Within DFT (r2SCAN), C3A (I4/mmm) is found to have an energy of formation of -3.26 eV per atom. Experiment gives Ca3Al2O6 (Pa-3) a formation enthalpy of -3561 kJ/mol, or -3.355 eV/atom (298 K). Within vdW-DF-cx, Ba4I3Te2 (P-3m1) is found to have an energy of formation of -1.73 eV per atom.